DFT results

Formula & Space group & System & Theory & Remark & Result \\
\hline
In$_8$P$_5$As$_3$ & Pm & uniaxially strained by +2.4% along [100] & PET-OMAD-S (machine-learned potential) & - & volume 26.8 A^3/atom \\
WHfO$_5$ & Pm & (100) biaxial strain, ε$_∥$ = +4.5%, ε$_⊥$ = 0 & GGA-PBEsol & - & average nearest-neighbor distance ⟨d$_{NN}$⟩ 1.933 Å; shortest center-to-vertex distance in the W coordination polyhedron 1.804 Å; longest center-to-vertex distance in the W coordination polyhedron 2.051 Å \\
ZnMgTe$_2$ & P$\bar{4}$m2 & (110) plane strained biaxially by +0.8% & SCAN & - & m$_e$* 0.14 m_e \\
NiFeMn$_2$ & P2/m & - & r²SCAN & doubtful & volume 13.0 A^3/atom \\